formula, symmetry, theory, result
HfPtGe, Pnma, DFT (r2SCAN), width of the hyperbolic range of photon energy 0.00 eV; chroma C* 4; lightness L* 77; redness a* 1; yellowness b* 4; share of sunlight that a flat surface absorbs 48 %
SrMg2Pd, Cmcm, DFT (r2SCAN), width of the hyperbolic range of photon energy 0.00 eV; chroma C* 13; lightness L* 85; redness a* -1; yellowness b* 13; least plasma energy over polarisations 3.52 eV
Ca2Mg2Cd, I4/mmm, DFT (r2SCAN), width of the hyperbolic range of photon energy 0.00 eV; chroma C* 6; lightness L* 91; redness a* -2; yellowness b* 6; least plasma energy over polarisations 5.55 eV
LuY2BeB5, Amm2, DFT (r2SCAN), width of the hyperbolic range of photon energy 0.00 eV; chroma C* 14; lightness L* 72; redness a* -4; yellowness b* 13; least plasma energy over polarisations 4.37 eV
LiCa3Al8, P-4m2, DFT (r2SCAN), width of the hyperbolic range of photon energy 0.00 eV; chroma C* 7; lightness L* 79; redness a* 6; yellowness b* -3; least plasma energy over polarisations 5.67 eV
NiSiTe, F-43m, DFT (r2SCAN), width of the hyperbolic range of photon energy 0.00 eV; chroma C* 11; lightness L* 85; redness a* -2; yellowness b* 11; least plasma energy over polarisations 1.63 eV
ThSbN, I4/mmm, r2SCAN+rVV10, width of the hyperbolic range of photon energy 1.70 eV; chroma C* 20; lightness L* 69; redness a* 19; yellowness b* 5; least plasma energy over polarisations 1.17 eV
Mg3In, P6_3/mmc, DFT (r2SCAN), width of the hyperbolic range of photon energy 0.00 eV; chroma C* 2; lightness L* 93; redness a* 0.00; yellowness b* -2; least plasma energy over polarisations 6.81 eV
Ca2Pd4P3, I-4m2, DFT (r2SCAN), width of the hyperbolic range of photon energy 0.00 eV; chroma C* 7; lightness L* 72; redness a* 2; yellowness b* 6; least plasma energy over polarisations 2.16 eV
TlBa2PbO6, R-3, DFT (r2SCAN), width of the hyperbolic range of photon energy 0.00 eV; chroma C* 11; lightness L* 42; redness a* 9; yellowness b* 6; least plasma energy over polarisations 2.52 eV
Zr5CuPb3, P6_3/mcm, DFT (r2SCAN), width of the hyperbolic range of photon energy 0.00 eV; chroma C* 3; lightness L* 75; redness a* -2; yellowness b* 3; least plasma energy over polarisations 1.72 eV
BaAu2Ga2, I4/mmm, DFT (r2SCAN), width of the hyperbolic range of photon energy 0.00 eV; chroma C* 0.00; lightness L* 84; redness a* 0.00; yellowness b* 0.00; least plasma energy over polarisations 3.91 eV